DFT results

| crystal | symmetry | theory | result |
|---|---|---|---|
| Zr6AuIn | Pm-3 | r²SCAN | average Bader volume of Zr 18.9 Å3; average Bader volume of Au 30.2 Å3; average Bader volume of In 28.4 Å3 |
| Y12Ni6Ga | Im-3, #204 | r²SCAN | average Bader volume of Y 20.1 Å3; average Bader volume of Ni 25.7 Å3; average Bader volume of Ga 43.1 Å3 |
| GdMg2Cu9 | P63/mmc, #194 | r²SCAN | average Bader volume of Gd 16.9 Å3; average Bader volume of Mg 6.3 Å3; average Bader volume of Cu 15.8 Å3 |
| Cu7Ag | C2/m, #12 | r²SCAN | average Bader volume of Cu 11.8 Å3; average Bader volume of Ag 15.2 Å3 |
| La2Cu3AuAs4 | P-4m2 | r²SCAN | average Bader volume of La 21.7 Å3; average Bader volume of Cu 13.6 Å3; average Bader volume of Au 21.9 Å3; average Bader volume of As 21.6 Å3 |
| Ti2VMo | F-43m | r²SCAN | average Bader volume of Ti 12.0 Å3; average Bader volume of V 14.3 Å3; average Bader volume of Mo 24.8 Å3 |
| Rb5NaAs2 | P63/mmc, #194 | r²SCAN+rVV10 | average Bader volume of Rb 35.7 Å3; average Bader volume of Na 14.4 Å3; average Bader volume of As 67.9 Å3 |
| rock-salt BaTe | Fm-3m | r²SCAN+rVV10 | average Bader volume of Ba 29.8 Å3; average Bader volume of Te 56.5 Å3 |
| Ni8GeP2 | Immm | r²SCAN | average Bader volume of Ni 10.3 Å3; average Bader volume of Ge 12.4 Å3; average Bader volume of P 12.7 Å3 |
| GdYW2Si2C | Cm, #8 | r²SCAN | average Bader volume of Gd 16.9 Å3; average Bader volume of Y 15.0 Å3; average Bader volume of W 18.3 Å3; average Bader volume of Si 20.6 Å3; average Bader volume of C 14.2 Å3 |
| Y2CoPd | P4/mmm | r²SCAN | average Bader volume of Y 15.7 Å3; average Bader volume of Co 23.6 Å3; average Bader volume of Pd 26.9 Å3 |
| half-Heusler DyPtBi | - | r²SCAN | average Bader volume of Dy 17.3 Å3; average Bader volume of Pt 27.3 Å3; average Bader volume of Bi 30.1 Å3 |